{"compound": "amorphous In-Ga-Zn oxide (In:Ga:Zn = 1:1:2)", "system": "O atom (bonded to 2 In and 2 Zn at 1.91 to 2.24 Å), defect-free, quenched sample 7", "method": "r2SCAN with semicore states", "remark": "such values missed their lab check; a learned potential made the glass", "¹⁷O quadrupolar coupling constant C_Q [MHz]": -1.92}
{"compound": "amorphous mixed oxide of indium, gallium and zinc in the atomic proportions 3:2:1", "system": "O atom (bonded to 2 Ga and 1 Zn; 2.52 Å from the defect) at an O vacancy (charge +2; the missing O was bonded to 1 Ga and 3 Zn; nearest metals Zn at 2.4 Å, Zn at 2.5 Å, Zn at 2.6 Å, Ga at 2.7 Å and In at 3.1 Å)", "method": "LAK on r2SCAN geometries", "remark": "such values missed their lab check; a learned potential made the glass", "¹⁷O quadrupolar coupling constant C_Q [MHz]": 4.87}
{"compound": "amorphous Ga-Zn-O with Ga:Zn = 5:1", "system": "O atom (bonded to 3 Ga; to 2 Ga without the defect; 2.56 Å from the defect) at an O vacancy with one H 2.1 Å away (charge -1; as H on metal; the missing O was bonded to 3 Ga; the metals nearest to the vacant site are Ga at 1.5 Å, Ga at 1.6 Å, Ga at 2.1 Å, Ga at 3.2 Å and Zn at 3.3 Å)", "method": "r²SCAN", "remark": "such values missed their lab check; a learned potential made the glass; metals trap two of the electrons", "¹⁷O quadrupolar coupling constant C_Q [MHz]": 5.08, "quadrupole asymmetry parameter η": 0.07}
{"compound": "amorphous Ga-Zn-O with Ga:Zn = 1:2", "system": "O atom (bonded to 4 Zn; 3.38 Å from the defect) at an O vacancy (charge +2; the missing O was bonded to 4 Zn; nearest metals Zn at 2.4 Å, Zn at 2.5 Å, Zn at 2.7 Å, Zn at 2.8 Å and Zn at 3.2 Å)", "method": "HSE06 on r2SCAN geometries", "remark": "such values missed their lab check; a learned potential made the glass", "¹⁷O quadrupolar coupling constant C_Q [MHz]": -2.69}
{"compound": "amorphous mixed oxide of indium, gallium and zinc in the atomic proportions 1:3:6", "system": "O atom (bonded to 3 Ga; 3.09 Å from the defect) at an O vacancy holding one H (charge -1; as H on metal; the missing O was bonded to 1 Ga and 3 Zn; nearest metals Zn at 1.9 Å, Zn at 2.0 Å, Ga at 2.1 Å, Zn at 2.7 Å and Ga at 2.8 Å)", "method": "r²SCAN", "remark": "such values missed their lab check; a learned potential made the glass; metals trap two of the electrons, and in HSE06 such forms are almost never as stable as charge +1", "¹⁷O quadrupolar coupling constant C_Q [MHz]": 5.08, "quadrupole asymmetry parameter η": 0.21}
{"compound": "amorphous Ga-Zn-O with Ga:Zn = 1:1", "system": "O atom (bonded to 1 Ga and 3 Zn; 3.85 Å from the defect) at an O vacancy with one H 2.2 Å away (charge -1; as H on metal; the missing O was bonded to 1 Ga and 3 Zn; the metals nearest to the vacant site are Ga at 1.5 Å, Zn at 1.7 Å, Zn at 1.8 Å, Zn at 2.0 Å and Ga at 3.3 Å)", "method": "LAK on r2SCAN geometries", "remark": "such values missed their lab check; a learned potential made the glass; metals trap two of the electrons", "¹⁷O quadrupolar coupling constant C_Q [MHz]": -3.05}
{"compound": "amorphous mixed oxide of indium, gallium and zinc in the atomic proportions 2:1:3", "system": "O atom (bonded to 1 In and 2 Zn at 1.88 to 2.04 Å), defect-free, quenched sample 5", "method": "r2SCAN with semicore states", "remark": "such values missed their lab check; a learned potential made the glass", "¹⁷O quadrupolar coupling constant C_Q [MHz]": 4.79}
{"compound": "amorphous In-Ga-O with In:Ga = 2:1", "system": "O atom (bonded to 2 In and 2 Ga at 1.89 to 2.49 Å), defect-free, quenched sample 6", "method": "LAK on r2SCAN geometries", "remark": "such values missed their lab check; a learned potential made the glass", "¹⁷O quadrupolar coupling constant C_Q [MHz]": 3.23}